DFT results

| crystal | space group | case | functional | remark | result |
|---|---|---|---|---|---|
| orthorhombic ordered SrSe0.25Te0.75 | Cmmm | +2.4% uniaxial strain parallel to [100] | BLYP+D3 | - | directional harmonic mean hole mass ⟨1/mh*⟩⁻¹ 0.393 m_0 |
| tetragonal Sr4Zr3O10 | I4/mmm | [100] axis strained by +3%, remaining dimensions unchanged | GGA-PBEsol | - | directional harmonic mean hole mass ⟨1/mh*⟩⁻¹ 1.476 m_0; elastic strain energy 10.75 meV atom⁻¹; uniaxial stress (tension positive) 7.779 GPa |
| monoclinic C14H24Sn2 | C2/m | - | MVS | doubtful | directional harmonic mean hole mass ⟨1/mh*⟩⁻¹ 9.040 m_0 |
| MgGe2Sn2O5 | Cm | - | GGA-PBEsol | doubtful: the cell's symmetry or starting geometry may have kept it from a lower structure | directional harmonic mean hole mass ⟨1/mh*⟩⁻¹ 1.511 m_0 |
| tetragonal ordered CdS0.8Te0.2 | I-4 | - | DFT-LDA | - | directional harmonic mean hole mass ⟨1/mh*⟩⁻¹ 0.247 m_0 |
| rhombohedral B2Al5P7 | R3m | under an applied pressure of 8 GPa | GGA-PBEsol | - | directional harmonic mean hole mass ⟨1/mh*⟩⁻¹ 0.376 m_0 |
| tetragonal carbon dioxide (CO2) | P4_2/mnm | under an applied pressure of 0.5 GPa | PBEsol+D3(BJ) | doubtful | directional harmonic mean hole mass ⟨1/mh*⟩⁻¹ 3.102 m_0 |
| orthorhombic LiCuS | Cmcm | - | BLYP | - | directional harmonic mean hole mass ⟨1/mh*⟩⁻¹ 0.345 m_0 |
| WMo3S6Se2 | Imm2 | at 2 GPa | rev-vdW-DF2 | - | directional harmonic mean hole mass ⟨1/mh*⟩⁻¹ 0.732 m_0 |
| tetragonal NaAu3ZrTe4 | P-42m | ε_biax = -3.6% in the (100) plane | r²SCAN | doubtful | directional harmonic mean hole mass ⟨1/mh*⟩⁻¹ 0.590 m_0 |
| trigonal In4Al2P3As3 | P3m1 | - | PBEsol+D3(BJ) | - | directional harmonic mean hole mass ⟨1/mh*⟩⁻¹ 0.117 m_0 |
| orthorhombic KTlCdSnSe4 | I222 | - | revTPSS | doubtful | directional harmonic mean hole mass ⟨1/mh*⟩⁻¹ 1.318 m_0 |
| monoclinic ordered Zr0.5Ti1.5Pd2InSb | C2 | - | GGA-PBEsol | - | directional harmonic mean hole mass ⟨1/mh*⟩⁻¹ 0.909 m_0 |
| tetragonal ordered MgSn0.5Si0.5N2 | I-4 | - | PBEsol+D3 | - | directional harmonic mean hole mass ⟨1/mh*⟩⁻¹ 1.004 m_0; G_VRH 69.13 GPa; modulus of elasticity (Hill average) 179.1 GPa; elastic stiffness c11 226.2 GPa; elastic stiffness c12 95.99 GPa |
| NiTiO3 | R32 | R32 order with 88% unlike pairs | r²SCAN | not the ground state; doubtful | directional harmonic mean hole mass ⟨1/mh*⟩⁻¹ 4.181 m_0 |
| trigonal ordered Mg0.25Zn0.75S0.75Te0.25 | P3m1 | [0001], [1-100] shear strain component = +4.5% | DFT-LDA | - | directional harmonic mean hole mass ⟨1/mh*⟩⁻¹ 0.293 m_0 |
| monoclinic Si2GeC3 | Cm | ε_biax = -0.8% in the (100) plane | GFN1-xTB (tight binding) | - | directional harmonic mean hole mass ⟨1/mh*⟩⁻¹ 0.997 m_0 |
| sulvanite Cu3NbS4 | P-43m | - | MVS | - | directional harmonic mean hole mass ⟨1/mh*⟩⁻¹ 0.824 m_0 |
| HgBe4S3Se2 | Imm2 | - | GGA-PBEsol | - | directional harmonic mean hole mass ⟨1/mh*⟩⁻¹ 0.459 m_0 |
| monoclinic ordered Cd0.5Zn0.5Se0.75Te0.25 | C2 | ε_biax = +0.5% in the (001) plane | GGA-PBEsol | - | directional harmonic mean hole mass ⟨1/mh*⟩⁻¹ 0.157 m_0; elastic strain energy 0.221 meV atom⁻¹; mean in-plane normal stress in the tension-positive convention 0.362 GPa |
| monoclinic CCl3F3Si | C2/m | [100] axis strained by +2.4%, remaining dimensions unchanged | r2SCAN+D3(BJ) | doubtful | directional harmonic mean hole mass ⟨1/mh*⟩⁻¹ 2.727 m_0 |
| rhombohedral sulfur | - | under an applied pressure of 1 GPa | rev-vdW-DF2 | - | directional harmonic mean hole mass ⟨1/mh*⟩⁻¹ 1.940 m_0 |
| Cs3KRb2O6 | Imm2 | +2.4% biaxial strain in the (001) plane, other dimensions held | GGA-PBEsol | - | directional harmonic mean hole mass ⟨1/mh*⟩⁻¹ 2.176 m_0; elastic strain energy 4.163 meV atom⁻¹; mean in-plane normal stress in the tension-positive convention 1.332 GPa |
| Li3CrH6 | C2/m | - | MS1 | - | directional harmonic mean hole mass ⟨1/mh*⟩⁻¹ 0.737 m_0; largest on-site spin moment 2.880 Bohr magnetons |